r2SCAN+rVV10 predicts that tetragonal TlThI (#129) has an atomic volume of 31 Å^3/atom.